{"formula": "orthorhombic W6Se3S", "sg": "Amm2", "xc": "hybrid DFT (HSE06)", "remark": "doubtful: it includes the strain energy of another functional's geometry", "energy of mixing from W3S2 and W3Se2 in the I4/mmm structure [meV/atom]": 44.59}
{"formula": "orthorhombic W6SeS3", "sg": "Amm2", "xc": "optB88-vdW", "remark": "doubtful: it includes the strain energy of another functional's geometry", "energy of mixing from W3S2 and W3Se2 in the I4/mmm structure [meV/atom]": 6.137}